| Formula | System | Method | Remark | Result |
|---|---|---|---|---|
| F at the coincidence interface of Cu(111) with N-terminated TiN(111) | most stable interstitial site, one solute atom per 0.66 nm², matched at 4:3 surface cells, rotated by 30°, TiN strained by -2.4% and -2.4% | r²SCAN | not checked against measurements; an idealized interface, with no sites tried inside the TiN | segregation energy from a substitutional site in bulk Cu (negative if bound) 0.44 eV |
| Ta at the coincidence heterointerface of Cu(111) on Si-terminated 3C-SiC(111) | solute occupying the most open Cu site, one per 0.72 nm², surface cells matched 13:9, rotated by 13.9°, SiC strained -1.4% and -1.4% | r²SCAN | not checked against measurements; an idealized interface, with no sites tried inside the SiC | segregation energy from a substitutional site in bulk Cu (negative if bound) -0.48 eV |
| Cl solute in the Σ19 (331)/[1-10] symmetrical tilt grain boundary of fcc Cu | replacing Cu at the most open boundary site, coverage of one solute atom per 1.11 nm² | r²SCAN | this method missed its lab check | segregation energy from a substitutional site in bulk Cu (negative if bound) -0.86 eV |
| Ag at the Cu/TaN coincidence phase boundary, (111) plane of Cu against the Ta-terminated (0001) plane of WC-type TaN | areal solute density 1/0.66 nm⁻², commensurate 4:3 surface cells, θ = 30°, ε(TaN) = -0.6%, -0.6% | r²SCAN | not checked against measurements; an idealized interface, with no sites tried inside the TaN | segregation energy from a substitutional site in bulk Cu (negative if bound) (most stable site) -0.02 eV |